When the Mo(PF$_{3}$)$_{6}$ adsorbate on the silicon-terminated (110) face of Mo$_{3}$Si already covered by 8.9 additional silicon atoms per square nanometer (surface cell area 2.03 nm²) is calculated with rev-vdW-DF2, the net QTAIM charge on the adsorbate is -0.11 e, the adsorbate-induced work function change is -0.03 eV and the highest unscaled harmonic adsorbate frequency ω$_{max}$ is 911 cm⁻¹.

When Mo(CO) adsorbed on Mo(110) precovered with 10.7 N per nm² (1.12 nm² cell) is calculated with rev-vdW-DF2 (remark: the surface itself rearranges; the layer has a lower arrangement that the search missed), the net QTAIM charge on the adsorbate is 1.22 e, the adsorbate-induced work function change is -0.35 eV and the highest unscaled harmonic adsorbate frequency ω$_{max}$ is 2002 cm⁻¹.